| compound | symmetry | functional | result |
|---|---|---|---|
| Pt6MgAl | Fm-3m | PET-OMat-S (machine-learned potential) | Voigt–Reuss–Hill shear modulus 68.00 GPa; Young's modulus E in the Hill approximation 181.9 GPa; maximum phonon frequency at Γ (simulation cell) 280.1 cm⁻¹; ΔH_mix relative to Pt3Al (I4/mcm) and Pt3Mg (I4/mcm) 1.863 meV per atom; Hill-averaged Poisson ratio 0.338; speed of sound (longitudinal, polycrystalline) 4.088 km s⁻¹ |
| W2Mo4RuRh | Pmmm | PET-OMAD-S (machine-learned potential) | Voigt–Reuss–Hill shear modulus 96.72 GPa; Young's modulus E in the Hill approximation 259.7 GPa; Hill-averaged Poisson ratio 0.343; speed of sound (longitudinal, polycrystalline) 5.537 km s⁻¹; v_t (polycrystal) 2.710 km s⁻¹; elastic Debye temperature θ_D 367.0 K |
| Mn4Rh4Bi3Sb | P-43m, cubic | SevenNet-l3i5 (machine-learned potential) | Voigt–Reuss–Hill shear modulus 27.86 GPa; Young's modulus E in the Hill approximation 75.32 GPa; maximum phonon frequency at Γ (simulation cell) 200.2 cm⁻¹; ΔH_mix relative to MnRhSb (F-43m) and MnRhBi (F-43m) 1.309 meV per atom; Hill-averaged Poisson ratio 0.352; speed of sound (longitudinal, polycrystalline) 3.572 km s⁻¹ |
| HfPtSi | P-62m, hexagonal | PET-OMAD-S (machine-learned potential) | Voigt–Reuss–Hill shear modulus 74.90 GPa; Young's modulus E in the Hill approximation 197.6 GPa; energy relative to the Pnma phase 68.10 meV per atom; Hill-averaged Poisson ratio 0.319; speed of sound (longitudinal, polycrystalline) 4.484 km s⁻¹; v_t (polycrystal) 2.312 km s⁻¹ |